Simulation summary

the gas-phase ligand exchange SiF4 + SiH3N(CH3)2 → SiF3N(CH3)2 + SiH3F / ωB97M-V//ωB97X-D3(BJ) (remark: not checked against measurements) / Gibbs energy of reaction at 100 °C and 1 bar: -16.0 kJ/mol / Gibbs energy of reaction at 200 °C and 1 bar: -15.8 kJ/mol / Gibbs energy of reaction at 300 °C and 1 bar: -15.5 kJ/mol / Gibbs energy of reaction at 400 °C and 1 bar: -15.1 kJ/mol